According to HSE06, a neutral zinc-on-cadmium antisite defect (next to 3 S and 1 Se) in Cd5ZnS4Se2 (Pmm2) (24-atom simulation cell) has a calculated width of the largest electronic gap close to E_F of 1.905 eV and a calculated gap between the highest occupied and lowest unoccupied levels of 1.905 eV.
According to PBEsol, Fe4Ir4Mn4Al3Ga (P-43m) has an electronic DOS in a window of about ±0.4 eV centered on the Fermi energy of 0.964 states/eV per atom, an electron spin polarization in an energy window around E_F of -13.99 %, a maximum spin magnetic moment on a single atom of 2.780 μB, an E_MCA (positive: easy axis, negative: easy plane) of 0.000 meV atom⁻¹, a uniaxial magnetocrystalline anisotropy constant K_u (positive for easy axis) of 0.000 MJ/m³ and a M_orb for the most magnetic atomic species of 0.054 μB.